When a neutral As vacancy (8-fold site) in Ca2La4As3N2 in I4/mmm (33-atom cell) is calculated with r2SCAN meta-GGA, the mean outward shift of the defect site's first shell of neighbours is 0.045 Å and the largest shift of a host atom is 0.067 Å. When HfCo$_6$Si$_6$ in P6/mmm, #191 is calculated with r2SCAN meta-GGA, the density of states within about 0.4 eV of the Fermi level is 0.511 states/eV per atom. We ran HSE06+D3(BJ) on tantalum ditelluride (TaTe$_2$) in P$\bar{6}$m2, #187 and found that its density of states within about 0.4 eV of the Fermi level is 0.611 states/eV per atom. We ran r2SCAN+rVV10 on a sheet of Zr2TiPdTe8 in Pm (1 layer) and found that its work function is 4.81 eV.